DFT results

According to r2SCAN and r2SCAN+rVV10, IrSF (P3m1, no. 156) has a n (E ⊥ c) of 3.294 and a nc of 2.036. According to r²SCAN, Sr2Cu2SeSF2 (P4mm) has a n (E ⊥ c) of 2.374 and a nc of 2.012. At the r²SCAN level, NaSrP (P-62m) shows a n (E ⊥ c) of 2.593 and a nc of 2.582. At the r²SCAN level, Cd4BeTe5 (I-4, no. 82) shows a n (E ⊥ c) of 2.728 and a nc of 2.742. According to r²SCAN, Na2PdSe2 (Cmc21) has a refractive index na (E ∥ a) of 3.277, an index of refraction for b-polarized light of 2.217 and a nc of 2.482. At the r²SCAN level, W3MoSe2S6 (P3m1, no. 156) shows a n (E ⊥ c) of 3.750 and a nc of 2.408. According to r²SCAN, chalcopyrite AgAlSe2 (I-42d) has a n (E ⊥ c) of 2.493 and a nc of 2.427. In experiments on AgAlSe2 (I-42d), the refractive index is 2.47 (chalcopyrite). At the r2SCAN and r2SCAN+rVV10 level, KYGeS4 (P21) shows a refractive index for light polarized at θ = 3° from z and φ = 0° from x of 1.950, an index of refraction for b-polarized light of 2.190 and a refractive index for light polarized at θ = 87° from z and φ = 180° from x of 2.240. According to r²SCAN, neodymium oxytungstate (P2_12_12_1, no. 19) has a refractive index na (E ∥ a) of 2.109, an index of refraction for b-polarized light of 2.075 and a nc of 2.080. At the r²SCAN level, La2SeSF2 (P4mm, no. 99) shows a n (E ⊥ c) of 2.433 and a nc of 2.173. According to r²SCAN, langasite-type strontium tantalum gallium silicate has a n (E ⊥ c) of 1.776 and a nc of 1.835. At the r2SCAN and r2SCAN+rVV10 level, SrAs (P-62m, no. 189) shows a n (E ⊥ c) of 2.454 and a nc of 3.168.